Relaxed structures from a DFT study of Ta substituting for Al at the coincidence interface of RuAl(110) with Ti-terminated TiN(111)

They can include metastable forms and reference structures, such as a clean host or a free molecule. Learned potentials proposed many of the starting structures, and made any amorphous part.

A periodic cell (Al77N63Ru78TaTi84), relaxed in r2SCAN with the first 68 atoms held:
303
Lattice="-2.9827 8.4365 0 -17.8964 -4.2182 0 0.049 0.2962 22.4024" pbc="T T T"
N -12.57 -0.913 18.349
N -15.535 -0.338 18.343
N -14.607 4.693 18.337
N -14.542 -3.151 18.364
N -17.485 -2.55 18.403
N -9.612 -1.518 18.416
N -18.515 0.248 18.357
N -7.617 0.705 18.439
N -10.617 1.309 18.4
N -13.598 1.882 18.378
N -16.556 2.457 18.387
N -19.497 3.048 18.406
N -8.658 3.514 18.415
N -11.647 4.104 18.364
N -3.623 5.074 18.389
N -6.622 5.694 18.447
N -4.571 7.875 18.431
N -4.587 0.071 18.464
N -2.596 2.283 18.455
N -5.631 2.909 18.454
N -9.627 6.313 18.472
Ti -12.896 -2.577 19.523
Ti -15.791 -1.997 19.533
Ti -11.995 2.434 19.497
Ti -0.883 2.808 19.515
Ti -14.958 3.036 19.514
Ti -12.997 5.222 19.54
Ti -4.922 6.165 19.546
Ti -7.98 -0.923 19.558
Ti -10.929 -0.317 19.562
Ti -13.887 0.222 19.587
Ti -2.849 0.608 19.623
Ti -16.855 0.752 19.596
Ti -5.904 1.201 19.615
Ti -8.972 1.828 19.593
Ti -3.946 3.429 19.582
Ti -17.883 3.623 19.553
Ti -7.011 4.033 19.61
Ti -10.038 4.619 19.611
Ti -1.94 5.539 19.564
Ti -7.95 6.827 19.589
Ti -2.895 8.449 19.572
Ru -15.34 4.634 21.64
Ru -18.453 4.808 21.649
Ru -12.335 0.42 21.672
Ru -9.36 0.365 21.673
Ru -15.378 0.53 21.69
Ru -18.414 0.641 21.697
Ru -0.652 0.641 21.748
Ru -12.19 4.625 21.726
Ru -3.452 4.836 21.716
Ru -6.486 0.363 21.788
Ru -9.165 4.659 21.817
Ru -6.302 4.822 21.774
Al -10.859 -1.746 21.929
Al -13.932 -1.593 21.899
Al -17.003 -1.483 21.92
Ru -3.638 0.549 21.852
Al -13.752 2.548 21.922
Al -10.732 2.527 21.921
Al -16.845 2.63 21.941
Al -7.798 2.546 21.99
Al -4.996 2.647 22.024
Al -2.088 2.718 21.974
Al -19.919 2.755 21.967
Al -10.791 6.669 22.092
Al -4.99 6.977 22.1
Al -7.888 6.814 22.215
Al -16.956 -3.95 1.532
Ru -15.45 -1.878 1.533
Ru -12.432 -1.933 1.517
Al -16.937 0.247 1.505
Al -13.914 0.19 1.49
Al -10.912 0.159 1.508
Ru -15.401 2.31 1.54
Al -16.921 4.435 1.486
Al -13.892 4.382 1.504
Al -2.033 4.485 1.541
Ru -9.432 -1.959 1.594
Ru -18.445 -1.839 1.585
Al -7.957 0.177 1.605
Al -2.045 0.271 1.62
Ru -12.387 2.274 1.554
Ru -9.417 2.281 1.598
Ru -6.464 2.313 1.643
Ru -18.428 2.363 1.559
Ru -3.512 2.357 1.632
Al -10.888 4.368 1.603
Al -4.967 4.453 1.621
Ru -3.508 6.602 1.638
Al -5.017 0.22 1.676
Al -7.904 4.407 1.664
Ru -9.441 6.494 1.728
Ru -6.455 6.568 1.73
Al -13.929 -1.901 3.641
Ru -18.423 0.226 3.642
Ru -15.428 0.21 3.605
Ru -12.429 0.202 3.61
Ru -18.408 4.441 3.631
Ru -15.423 4.418 3.615
Al -16.924 -1.888 3.677
Al -10.965 -1.912 3.651
Ru -9.451 0.194 3.674
Ru -6.476 0.202 3.747
Ru -3.49 0.229 3.748
Ru -0.512 0.233 3.692
Al -19.897 2.338 3.721
Al -16.922 2.323 3.657
Al -13.923 2.312 3.657
Al -10.929 2.311 3.705
Al -2.01 2.335 3.739
Ru -12.437 4.414 3.668
Ru -9.442 4.42 3.737
Ru -6.454 4.431 3.749
Ru -3.489 4.448 3.708
Al -7.957 2.315 3.76
Al -4.982 2.326 3.779
Al -10.96 6.527 3.757
Al -7.932 6.54 3.804
Al -4.967 6.552 3.807
Al -16.929 0.199 5.7
Al -13.934 0.215 5.677
Al -10.952 0.239 5.725
Al -16.911 4.426 5.733
Al -13.952 4.433 5.745
Ru -18.398 -1.918 5.819
Ru -15.417 -1.91 5.757
Ru -12.434 -1.889 5.759
Ru -9.488 -1.878 5.803
Al -7.972 0.237 5.816
Al -1.988 0.202 5.835
Ru -18.403 2.304 5.802
Ru -15.442 2.316 5.756
Ru -12.457 2.346 5.779
Al -19.881 4.418 5.77
Al -10.966 4.445 5.807
Al -1.994 4.414 5.788
Al -4.966 0.224 5.859
Ru -9.462 2.347 5.852
Ru -6.471 2.326 5.895
Ru -3.479 2.314 5.877
Al -7.961 4.434 5.853
Al -4.971 4.427 5.853
Ru -6.467 6.54 5.903
Ru -3.468 6.525 5.867
Ru -9.445 6.558 5.857
Al -13.896 -1.906 7.832
Ru -15.441 0.176 7.773
Ru -12.454 0.258 7.783
Al -14.012 2.323 7.848
Al -16.867 -1.96 7.89
Al -10.974 -1.856 7.901
Ru -18.384 0.149 7.874
Ru -0.466 0.153 7.925
Ru -9.499 0.305 7.912
Al -16.926 2.295 7.891
Al -11.032 2.393 7.915
Ru -18.381 4.393 7.878
Ru -15.429 4.437 7.87
Ru -12.505 4.455 7.923
Ru -3.464 0.192 7.982
Ru -6.456 0.27 7.991
Al -19.856 2.27 7.97
Al -4.947 2.34 8.023
Al -1.955 2.264 7.979
Al -7.977 2.36 8.011
Ru -9.491 4.448 7.972
Ru -6.49 4.442 7.974
Ru -3.458 4.398 7.954
Al -4.954 6.506 8.008
Ta -10.977 6.596 7.957
Al -7.967 6.555 8.018
Al -13.965 0.229 9.7
Al -16.858 0.066 9.82
Al -11.071 0.381 9.835
Al -19.754 4.326 9.94
Al -16.85 4.399 9.89
Al -14.062 4.499 9.944
Al -1.856 0.09 9.996
Al -4.912 0.2 10.033
Al -7.999 0.355 9.997
Al -1.92 4.291 9.951
Al -4.997 4.418 9.976
Al -11.124 4.501 10.021
Al -8.075 4.485 10.008
Ru -15.224 -1.943 10.061
Ru -12.377 -1.751 10.125
Ru -15.546 2.223 10.146
Ru -12.69 2.386 10.098
Ru -18.211 -2.035 10.167
Ru -9.523 -1.756 10.235
Ru -18.39 2.21 10.198
Ru -9.656 2.411 10.182
Ru -3.426 6.403 10.22
Ru -6.464 6.514 10.234
Ru -3.387 2.242 10.269
Ru -6.493 2.404 10.271
Ru -9.49 6.614 10.254
Ti -12.945 -2.586 12.301
Ti -16.004 -1.991 12.293
Ti -13.885 0.226 12.325
Ti -11.793 2.436 12.303
Ti -1.043 2.825 12.345
Ti -14.825 3.017 12.312
Ti -17.891 3.625 12.334
Ti -12.861 5.217 12.335
Ti -4.98 6.302 12.324
Ti -7.919 -1.062 12.366
Ti -10.872 -0.453 12.366
Ti -3.06 0.617 12.386
Ti -16.913 0.89 12.37
Ti -5.954 1.194 12.394
Ti -8.834 1.835 12.376
Ti -3.951 3.432 12.365
Ti -6.877 4.021 12.41
Ti -9.839 4.623 12.427
Ti -1.999 5.735 12.351
Ti -7.938 6.835 12.351
Ti -3.058 8.465 12.401
N -12.208 0.742 13.445
N -11.235 -2.087 13.478
N -14.265 -1.454 13.451
N -17.264 -0.82 13.485
N -9.239 0.137 13.501
N -1.367 1.169 13.514
N -15.213 1.358 13.471
N -18.213 1.98 13.526
N -13.176 3.537 13.502
N -2.338 4.008 13.51
N -16.206 4.144 13.463
N -5.278 4.597 13.531
N -19.24 4.772 13.461
N -8.234 5.174 13.546
N -11.217 5.746 13.52
N -6.282 -0.468 13.572
N -4.309 1.77 13.553
N -7.227 2.363 13.579
N -10.187 2.95 13.551
N -3.321 6.807 13.56
N -6.3 7.393 13.578
Ti -14.586 -3.136 14.643
Ti -17.562 -2.521 14.688
Ti -9.572 -1.546 14.704
Ti -12.572 -0.934 14.675
Ti -15.571 -0.323 14.669
Ti -18.567 0.301 14.702
Ti -7.61 0.677 14.746
Ti -10.565 1.275 14.693
Ti -13.538 1.862 14.658
Ti -2.641 2.297 14.723
Ti -16.533 2.489 14.679
Ti -19.523 3.115 14.707
Ti -11.563 4.093 14.729
Ti -14.567 4.699 14.676
Ti -3.637 5.134 14.719
Ti -6.611 5.709 14.733
Ti -9.575 6.295 14.738
Ti -4.631 7.931 14.75
Ti -4.641 0.086 14.774
Ti -5.603 2.893 14.762
Ti -8.571 3.499 14.769
N -12.906 -2.607 15.909
N -15.882 -2.005 15.922
N -10.92 -0.391 15.935
N -13.901 0.205 15.91
N -16.879 0.806 15.928
N -11.91 2.412 15.935
N -14.893 3.012 15.917
N -17.873 3.624 15.932
N -12.909 5.234 15.938
N -7.933 -0.99 15.982
N -2.97 0.624 15.995
N -5.947 1.225 16.01
N -8.927 1.82 15.981
N -0.975 2.822 15.956
N -3.962 3.431 15.985
N -6.941 4.042 16.002
N -9.924 4.641 15.984
N -1.969 5.637 15.958
N -4.955 6.249 15.99
N -7.934 6.849 16.009
N -2.963 8.451 15.961
Ti -14.213 -1.466 17.145
Ti -11.24 -2.057 17.172
Ti -17.206 -0.876 17.168
Ti -6.281 -0.45 17.243
Ti -9.28 0.164 17.216
Ti -12.26 0.759 17.184
Ti -1.29 1.14 17.229
Ti -15.221 1.345 17.19
Ti -18.197 1.921 17.199
Ti -7.27 2.356 17.242
Ti -10.272 2.962 17.192
Ti -13.266 3.557 17.151
Ti -2.312 3.941 17.209
Ti -16.231 4.162 17.156
Ti -5.303 4.565 17.239
Ti -19.193 4.759 17.194
Ti -11.268 5.78 17.226
Ti -3.269 6.755 17.214
Ti -6.264 7.378 17.249
Ti -4.267 1.754 17.273
Ti -8.296 5.193 17.261

A periodic cell (Al77N63Ru78TaTi84), relaxed in r2SCAN with the first 68 atoms held:
303
Lattice="-2.9827 8.4365 0 -17.8964 -4.2182 0 0.049 0.2962 22.4024" pbc="T T T"
N -12.57 -0.913 18.349
N -15.535 -0.338 18.343
N -14.607 4.693 18.337
N -14.542 -3.151 18.364
N -17.485 -2.55 18.403
N -9.612 -1.518 18.416
N -18.515 0.248 18.357
N -7.617 0.705 18.439
N -10.617 1.309 18.4
N -13.598 1.882 18.378
N -16.556 2.457 18.387
N -19.497 3.048 18.406
N -8.658 3.514 18.415
N -11.647 4.104 18.364
N -3.623 5.074 18.389
N -6.622 5.694 18.447
N -4.571 7.875 18.431
N -4.587 0.071 18.464
N -2.596 2.283 18.455
N -5.631 2.909 18.454
N -9.627 6.313 18.472
Ti -12.896 -2.577 19.523
Ti -15.791 -1.997 19.533
Ti -11.995 2.434 19.497
Ti -0.883 2.808 19.515
Ti -14.958 3.036 19.514
Ti -12.997 5.222 19.54
Ti -4.922 6.165 19.546
Ti -7.98 -0.923 19.558
Ti -10.929 -0.317 19.562
Ti -13.887 0.222 19.587
Ti -2.849 0.608 19.623
Ti -16.855 0.752 19.596
Ti -5.904 1.201 19.615
Ti -8.972 1.828 19.593
Ti -3.946 3.429 19.582
Ti -17.883 3.623 19.553
Ti -7.011 4.033 19.61
Ti -10.038 4.619 19.611
Ti -1.94 5.539 19.564
Ti -7.95 6.827 19.589
Ti -2.895 8.449 19.572
Ru -15.34 4.634 21.64
Ru -18.453 4.808 21.649
Ru -12.335 0.42 21.672
Ru -9.36 0.365 21.673
Ru -15.378 0.53 21.69
Ru -18.414 0.641 21.697
Ru -0.652 0.641 21.748
Ru -12.19 4.625 21.726
Ru -3.452 4.836 21.716
Ru -6.486 0.363 21.788
Ru -9.165 4.659 21.817
Ru -6.302 4.822 21.774
Al -10.859 -1.746 21.929
Al -13.932 -1.593 21.899
Al -17.003 -1.483 21.92
Ru -3.638 0.549 21.852
Al -13.752 2.548 21.922
Al -10.732 2.527 21.921
Al -16.845 2.63 21.941
Al -7.798 2.546 21.99
Al -4.996 2.647 22.024
Al -2.088 2.718 21.974
Al -19.919 2.755 21.967
Al -10.791 6.669 22.092
Al -4.99 6.977 22.1
Al -7.888 6.814 22.215
Al -16.954 -3.948 1.532
Ru -15.446 -1.876 1.533
Ru -12.424 -1.932 1.525
Al -16.934 0.249 1.506
Al -13.909 0.19 1.49
Al -10.908 0.161 1.509
Ru -15.399 2.311 1.541
Ru -12.39 2.275 1.546
Al -16.916 4.438 1.488
Al -13.892 4.384 1.503
Al -2.029 4.488 1.54
Ru -9.43 -1.958 1.601
Ru -18.442 -1.837 1.586
Al -7.958 0.179 1.604
Al -2.042 0.271 1.623
Ru -9.416 2.282 1.592
Ru -6.462 2.316 1.638
Ru -18.424 2.366 1.559
Ru -3.505 2.359 1.623
Al -10.887 4.37 1.598
Al -4.965 4.456 1.62
Ru -3.507 6.605 1.637
Al -5.016 0.222 1.677
Al -7.901 4.409 1.665
Ru -9.441 6.498 1.733
Ru -6.459 6.57 1.738
Al -13.923 -1.899 3.642
Ru -18.417 0.231 3.644
Ru -15.422 0.214 3.605
Ru -12.424 0.198 3.611
Ru -18.402 4.445 3.631
Ru -15.413 4.424 3.619
Al -16.919 -1.884 3.677
Al -10.936 -1.906 3.683
Ru -9.444 0.205 3.677
Ru -6.474 0.216 3.748
Ru -3.489 0.229 3.75
Ru -0.507 0.238 3.693
Al -19.891 2.345 3.72
Al -16.915 2.329 3.658
Al -13.916 2.313 3.656
Al -10.948 2.31 3.673
Al -7.954 2.32 3.738
Al -4.954 2.335 3.744
Al -2.008 2.338 3.738
Ru -12.434 4.415 3.662
Ru -9.445 4.418 3.732
Ru -3.48 4.456 3.704
Ru -6.452 4.436 3.751
Al -10.955 6.532 3.779
Al -7.957 6.546 3.835
Al -4.962 6.557 3.808
Al -16.92 0.204 5.702
Al -13.926 0.219 5.676
Al -10.942 0.227 5.729
Al -16.905 4.429 5.732
Ru -18.39 -1.912 5.818
Ru -15.407 -1.904 5.757
Ru -12.431 -1.887 5.763
Ru -9.465 -1.866 5.84
Al -7.968 0.232 5.83
Al -1.981 0.21 5.835
Ru -18.397 2.309 5.802
Ru -15.43 2.323 5.758
Ru -12.441 2.344 5.776
Ru -9.48 2.354 5.81
Al -19.873 4.426 5.77
Al -13.931 4.443 5.753
Al -4.952 4.441 5.843
Al -1.991 4.418 5.791
Al -10.974 4.464 5.801
Al -7.967 4.459 5.84
Al -4.967 0.214 5.867
Ru -6.447 2.338 5.852
Ru -3.482 2.317 5.875
Ru -6.456 6.542 5.905
Ru -3.458 6.535 5.864
Ru -9.465 6.563 5.902
Al -13.886 -1.898 7.834
Ru -15.424 0.191 7.771
Ru -12.443 0.265 7.781
Al -13.984 2.352 7.848
Al -16.852 -1.944 7.888
Al -10.968 -1.877 7.908
Ru -18.376 0.158 7.873
Ru -0.45 0.172 7.927
Ru -9.498 0.261 7.93
Al -16.919 2.302 7.89
Al -11.011 2.396 7.915
Ru -18.373 4.402 7.879
Ru -15.427 4.438 7.868
Ru -12.47 4.48 7.918
Ru -6.462 0.227 7.998
Ru -3.452 0.2 7.983
Al -19.853 2.275 7.969
Al -4.954 2.317 8.017
Al -1.947 2.276 7.979
Ta -7.986 2.38 7.956
Ru -3.46 4.398 7.953
Ru -9.515 4.511 7.963
Ru -6.461 4.475 7.976
Al -4.925 6.537 8.006
Al -10.998 6.61 8.006
Al -7.955 6.564 8.021
Al -13.95 0.242 9.699
Al -16.845 0.078 9.815
Al -11.069 0.391 9.843
Al -19.743 4.339 9.944
Al -1.916 4.299 9.947
Al -16.842 4.406 9.893
Al -14.042 4.509 9.928
Al -1.846 0.106 9.998
Al -4.903 0.207 10.032
Al -7.989 0.355 10.017
Al -4.975 4.428 9.988
Al -11.115 4.537 10.009
Al -8.085 4.517 10.012
Ru -15.214 -1.93 10.062
Ru -12.373 -1.749 10.127
Ru -15.537 2.231 10.142
Ru -12.677 2.4 10.102
Ru -18.199 -2.019 10.166
Ru -9.501 -1.74 10.242
Ru -18.384 2.217 10.199
Ru -9.661 2.436 10.2
Ru -3.416 6.419 10.22
Ru -6.449 6.521 10.226
Ru -9.498 6.64 10.238
Ru -3.382 2.248 10.27
Ru -6.468 2.417 10.276
Ti -12.951 -2.585 12.301
Ti -16.006 -1.991 12.293
Ti -13.886 0.227 12.325
Ti -11.802 2.433 12.312
Ti -1.046 2.823 12.343
Ti -14.826 3.02 12.305
Ti -17.892 3.626 12.333
Ti -12.868 5.223 12.328
Ti -4.982 6.303 12.322
Ti -7.952 6.829 12.332
Ti -7.924 -1.071 12.359
Ti -10.872 -0.46 12.363
Ti -3.063 0.613 12.385
Ti -16.917 0.89 12.367
Ti -5.96 1.186 12.398
Ti -8.839 1.825 12.391
Ti -3.954 3.428 12.37
Ti -6.875 4.018 12.409
Ti -9.845 4.616 12.426
Ti -2.001 5.734 12.352
Ti -3.058 8.464 12.402
N -12.212 0.739 13.447
N -11.238 -2.089 13.478
N -14.268 -1.452 13.451
N -17.266 -0.82 13.484
N -9.242 0.131 13.507
N -1.369 1.168 13.514
N -15.215 1.359 13.468
N -18.214 1.98 13.526
N -13.18 3.538 13.502
N -2.339 4.007 13.51
N -16.207 4.144 13.462
N -5.28 4.596 13.533
N -19.242 4.772 13.461
N -8.238 5.17 13.54
N -11.221 5.741 13.52
N -6.284 -0.473 13.571
N -4.313 1.766 13.554
N -7.229 2.36 13.58
N -10.19 2.947 13.555
N -3.322 6.806 13.56
N -6.302 7.391 13.575
Ti -14.588 -3.136 14.644
Ti -17.564 -2.521 14.688
Ti -9.574 -1.549 14.704
Ti -12.574 -0.934 14.675
Ti -15.573 -0.323 14.668
Ti -18.568 0.299 14.702
Ti -7.614 0.673 14.749
Ti -10.571 1.273 14.697
Ti -13.543 1.861 14.659
Ti -2.643 2.296 14.724
Ti -16.534 2.489 14.677
Ti -19.525 3.114 14.708
Ti -11.564 4.089 14.728
Ti -14.567 4.697 14.676
Ti -3.64 5.133 14.72
Ti -6.614 5.708 14.728
Ti -9.577 6.292 14.735
Ti -4.631 7.93 14.749
Ti -4.639 0.083 14.774
Ti -5.607 2.891 14.762
Ti -8.571 3.496 14.769
N -12.907 -2.607 15.908
N -15.884 -2.005 15.922
N -10.922 -0.393 15.937
N -13.903 0.205 15.91
N -16.88 0.806 15.927
N -11.913 2.412 15.937
N -14.895 3.011 15.916
N -17.874 3.624 15.932
N -12.91 5.233 15.939
N -7.933 -0.992 15.983
N -2.971 0.622 15.995
N -5.948 1.223 16.01
N -8.928 1.818 15.982
N -0.976 2.822 15.956
N -3.963 3.43 15.985
N -6.942 4.041 16.002
N -9.926 4.64 15.984
N -1.97 5.636 15.958
N -4.956 6.248 15.989
N -7.935 6.847 16.007
N -2.964 8.451 15.961
Ti -14.214 -1.466 17.145
Ti -11.242 -2.058 17.172
Ti -17.206 -0.876 17.168
Ti -6.281 -0.451 17.242
Ti -9.281 0.163 17.216
Ti -12.261 0.758 17.184
Ti -1.291 1.14 17.228
Ti -15.222 1.344 17.19
Ti -18.197 1.921 17.198
Ti -7.27 2.355 17.242
Ti -10.272 2.962 17.192
Ti -13.266 3.556 17.15
Ti -2.312 3.941 17.209
Ti -16.231 4.162 17.155
Ti -5.303 4.564 17.238
Ti -19.194 4.759 17.194
Ti -11.268 5.78 17.225
Ti -3.269 6.754 17.214
Ti -6.265 7.377 17.248
Ti -4.267 1.754 17.273
Ti -8.296 5.193 17.26

A periodic cell (Al77N63Ru78TaTi84), relaxed in r2SCAN with the first 68 atoms held:
303
Lattice="-2.9827 8.4365 0 -17.8964 -4.2182 0 0.049 0.2962 22.4024" pbc="T T T"
N -12.57 -0.913 18.349
N -15.535 -0.338 18.343
N -14.607 4.693 18.337
N -14.542 -3.151 18.364
N -17.485 -2.55 18.403
N -9.612 -1.518 18.416
N -18.515 0.248 18.357
N -7.617 0.705 18.439
N -10.617 1.309 18.4
N -13.598 1.882 18.378
N -16.556 2.457 18.387
N -19.497 3.048 18.406
N -8.658 3.514 18.415
N -11.647 4.104 18.364
N -3.623 5.074 18.389
N -6.622 5.694 18.447
N -4.571 7.875 18.431
N -4.587 0.071 18.464
N -2.596 2.283 18.455
N -5.631 2.909 18.454
N -9.627 6.313 18.472
Ti -12.896 -2.577 19.523
Ti -15.791 -1.997 19.533
Ti -11.995 2.434 19.497
Ti -0.883 2.808 19.515
Ti -14.958 3.036 19.514
Ti -12.997 5.222 19.54
Ti -4.922 6.165 19.546
Ti -7.98 -0.923 19.558
Ti -10.929 -0.317 19.562
Ti -13.887 0.222 19.587
Ti -2.849 0.608 19.623
Ti -16.855 0.752 19.596
Ti -5.904 1.201 19.615
Ti -8.972 1.828 19.593
Ti -3.946 3.429 19.582
Ti -17.883 3.623 19.553
Ti -7.011 4.033 19.61
Ti -10.038 4.619 19.611
Ti -1.94 5.539 19.564
Ti -7.95 6.827 19.589
Ti -2.895 8.449 19.572
Ru -15.34 4.634 21.64
Ru -18.453 4.808 21.649
Ru -12.335 0.42 21.672
Ru -9.36 0.365 21.673
Ru -15.378 0.53 21.69
Ru -18.414 0.641 21.697
Ru -0.652 0.641 21.748
Ru -12.19 4.625 21.726
Ru -3.452 4.836 21.716
Ru -6.486 0.363 21.788
Ru -9.165 4.659 21.817
Ru -6.302 4.822 21.774
Al -10.859 -1.746 21.929
Al -13.932 -1.593 21.899
Al -17.003 -1.483 21.92
Ru -3.638 0.549 21.852
Al -13.752 2.548 21.922
Al -10.732 2.527 21.921
Al -16.845 2.63 21.941
Al -7.798 2.546 21.99
Al -4.996 2.647 22.024
Al -2.088 2.718 21.974
Al -19.919 2.755 21.967
Al -10.791 6.669 22.092
Al -4.99 6.977 22.1
Al -7.888 6.814 22.215
Al -16.95 -3.954 1.537
Ru -15.444 -1.882 1.532
Ru -12.42 -1.937 1.524
Al -16.93 0.243 1.506
Al -13.903 0.185 1.49
Al -10.905 0.155 1.508
Ru -15.39 2.307 1.531
Al -16.914 4.433 1.488
Al -13.884 4.38 1.501
Al -2.029 4.482 1.546
Ru -9.426 -1.963 1.601
Ru -18.44 -1.843 1.586
Al -7.954 0.174 1.6
Al -2.043 0.267 1.625
Ru -12.381 2.271 1.554
Ru -9.412 2.277 1.598
Ru -6.461 2.31 1.644
Ru -18.422 2.36 1.553
Ru -3.509 2.354 1.631
Al -10.882 4.364 1.597
Al -4.965 4.452 1.621
Ru -3.507 6.598 1.631
Al -5.015 0.219 1.676
Al -7.902 4.403 1.66
Ru -9.439 6.492 1.734
Ru -6.465 6.565 1.729
Al -13.917 -1.909 3.643
Ru -18.409 0.225 3.646
Ru -15.411 0.202 3.602
Ru -12.413 0.193 3.613
Al -16.887 2.319 3.628
Ru -18.395 4.431 3.637
Ru -15.402 4.418 3.614
Al -16.914 -1.894 3.679
Al -10.929 -1.915 3.679
Ru -9.436 0.192 3.672
Ru -6.472 0.203 3.745
Ru -0.506 0.224 3.697
Al -19.887 2.334 3.701
Al -13.91 2.303 3.654
Al -10.919 2.304 3.703
Al -2.002 2.328 3.74
Ru -12.423 4.404 3.663
Ru -9.437 4.412 3.732
Ru -6.457 4.428 3.747
Ru -3.484 4.446 3.711
Ru -3.493 0.225 3.752
Al -7.95 2.311 3.759
Al -4.975 2.326 3.779
Al -10.949 6.523 3.778
Al -7.952 6.538 3.835
Al -4.986 6.549 3.774
Al -16.897 0.18 5.698
Al -13.92 0.203 5.677
Al -10.921 0.221 5.728
Al -16.883 4.421 5.729
Al -13.924 4.428 5.749
Ru -18.384 -1.926 5.826
Ru -15.394 -1.927 5.76
Ru -12.411 -1.896 5.761
Ru -9.453 -1.886 5.835
Al -7.96 0.222 5.825
Al -1.986 0.209 5.836
Ru -18.366 2.295 5.77
Ru -15.419 2.309 5.754
Ru -12.434 2.33 5.775
Ru -9.448 2.34 5.845
Al -19.869 4.411 5.777
Al -10.953 4.439 5.803
Al -4.979 4.415 5.845
Al -1.983 4.4 5.782
Ru -3.49 6.518 5.825
Al -4.974 0.214 5.87
Ru -6.472 2.324 5.891
Ru -3.479 2.313 5.882
Al -7.96 4.44 5.854
Ru -6.455 6.539 5.903
Ru -9.461 6.551 5.896
Al -13.853 -1.892 7.835
Ru -15.411 0.171 7.78
Ru -12.425 0.256 7.776
Al -13.97 2.337 7.846
Al -16.823 -1.973 7.894
Al -10.932 -1.865 7.908
Ru -18.344 0.115 7.881
Ru -0.464 0.178 7.948
Ru -9.462 0.272 7.905
Ta -19.854 2.255 7.921
Al -16.881 2.285 7.882
Al -10.988 2.383 7.911
Ru -18.336 4.403 7.894
Ru -15.41 4.434 7.869
Ru -12.459 4.466 7.908
Ru -6.479 0.235 7.988
Ru -3.451 0.192 7.985
Al -4.988 2.287 8.025
Al -1.962 2.272 7.984
Al -7.987 2.367 8.007
Ru -6.477 4.439 7.973
Ru -3.481 4.362 7.961
Ru -9.491 4.475 7.954
Al -4.959 6.509 8.006
Al -10.972 6.585 8.002
Al -7.97 6.559 8.023
Al -13.924 0.223 9.699
Al -16.811 0.05 9.836
Al -11.026 0.372 9.819
Al -16.804 4.391 9.912
Al -14.016 4.491 9.92
Al -1.861 0.105 10.014
Al -4.916 0.203 10.022
Al -7.991 0.355 9.986
Al -19.721 4.335 9.976
Al -1.907 4.292 9.962
Al -5.002 4.42 9.99
Al -11.097 4.516 9.992
Al -8.077 4.498 9.991
Ru -15.185 -1.954 10.067
Ru -12.343 -1.762 10.13
Ru -15.518 2.211 10.145
Ru -12.656 2.379 10.094
Ru -18.189 -2.029 10.165
Ru -9.481 -1.758 10.238
Ru -18.343 2.201 10.19
Ru -9.638 2.422 10.186
Ru -3.43 6.417 10.231
Ru -6.453 6.517 10.235
Ru -9.495 6.624 10.245
Ru -3.386 2.25 10.266
Ru -6.496 2.409 10.277
Ti -12.958 -2.575 12.307
Ti -16.014 -1.987 12.291
Ti -13.895 0.233 12.325
Ti -11.798 2.438 12.305
Ti -1.049 2.824 12.345
Ti -14.828 3.027 12.305
Ti -17.9 3.644 12.349
Ti -12.868 5.231 12.322
Ti -4.994 6.301 12.344
Ti -7.954 6.833 12.332
Ti -7.927 -1.065 12.352
Ti -10.88 -0.454 12.358
Ti -3.069 0.614 12.393
Ti -16.92 0.888 12.377
Ti -5.958 1.195 12.395
Ti -8.839 1.832 12.375
Ti -3.956 3.434 12.366
Ti -6.881 4.019 12.405
Ti -9.844 4.623 12.417
Ti -2.002 5.739 12.36
Ti -3.07 8.466 12.412
N -12.214 0.744 13.442
N -16.267 -3.658 13.468
N -11.24 -2.083 13.478
N -14.274 -1.446 13.454
N -17.271 -0.818 13.49
N -9.244 0.136 13.499
N -1.375 1.171 13.519
N -15.219 1.366 13.47
N -18.217 1.986 13.526
N -10.191 2.952 13.549
N -13.181 3.543 13.497
N -2.341 4.01 13.513
N -16.209 4.151 13.461
N -5.285 4.596 13.535
N -8.242 5.172 13.539
N -11.221 5.747 13.515
N -6.287 -0.47 13.568
N -4.315 1.771 13.555
N -7.231 2.362 13.579
N -3.326 6.807 13.566
N -6.306 7.392 13.58
Ti -14.59 -3.132 14.647
Ti -17.566 -2.518 14.689
Ti -9.575 -1.544 14.701
Ti -12.575 -0.928 14.675
Ti -15.575 -0.319 14.671
Ti -18.571 0.304 14.706
Ti -7.615 0.676 14.744
Ti -10.57 1.276 14.691
Ti -13.543 1.865 14.656
Ti -2.645 2.298 14.725
Ti -16.538 2.495 14.678
Ti -19.529 3.116 14.712
Ti -11.568 4.094 14.724
Ti -14.57 4.702 14.672
Ti -3.643 5.134 14.723
Ti -6.621 5.71 14.732
Ti -9.58 6.296 14.733
Ti -4.643 0.083 14.775
Ti -5.608 2.894 14.762
Ti -8.574 3.498 14.767
Ti -4.634 7.932 14.756
N -12.907 -2.604 15.909
N -15.886 -2.002 15.924
N -10.922 -0.39 15.935
N -13.903 0.208 15.91
N -16.881 0.809 15.929
N -11.913 2.414 15.934
N -14.895 3.015 15.916
N -17.875 3.627 15.934
N -12.91 5.236 15.936
N -7.935 -0.99 15.981
N -2.974 0.624 15.997
N -5.951 1.225 16.009
N -8.93 1.82 15.979
N -0.979 2.824 15.957
N -3.966 3.431 15.986
N -6.945 4.041 16.002
N -9.927 4.641 15.981
N -1.972 5.638 15.961
N -4.959 6.249 15.992
N -7.938 6.849 16.008
N -2.966 8.453 15.964
Ti -14.214 -1.465 17.145
Ti -13.266 3.558 17.149
Ti -11.241 -2.057 17.171
Ti -17.206 -0.875 17.169
Ti -6.283 -0.45 17.241
Ti -9.282 0.164 17.214
Ti -12.261 0.76 17.183
Ti -1.292 1.141 17.23
Ti -15.222 1.346 17.19
Ti -18.197 1.922 17.2
Ti -7.272 2.356 17.242
Ti -10.273 2.962 17.191
Ti -2.313 3.941 17.21
Ti -16.231 4.163 17.156
Ti -5.305 4.565 17.239
Ti -19.194 4.76 17.195
Ti -11.269 5.78 17.224
Ti -3.27 6.755 17.216
Ti -6.266 7.378 17.249
Ti -4.268 1.754 17.273
Ti -8.297 5.193 17.26
